Lu3Si5 in contact with GaP (001)
functional: r²SCAN
interface energy: -0.06 J m⁻²

VGe2 on c-BN(001)
functional: r²SCAN
interface energy: 3.90 J m⁻²

Au3Zn in contact with 3C-SiC (110)
functional: r²SCAN
interface energy: 1.78 J m⁻²

NbCr2 in contact with Cd2SeTe (001)
functional: r²SCAN
interface energy: 0.64 J m⁻²

Ti5Si3 in contact with Si (001), with La segregation
functional: r²SCAN
interface energy: 0.66 J m⁻²

NiBi2 on InAlAs2(110)
functional: r²SCAN
interface energy: 0.49 J m⁻²

Mo in contact with GaP (001)
functional: r²SCAN
interface energy: 1.27 J m⁻²

Hf2Au in contact with AlGaAs2 (001)
functional: r²SCAN
interface energy: 0.46 J m⁻²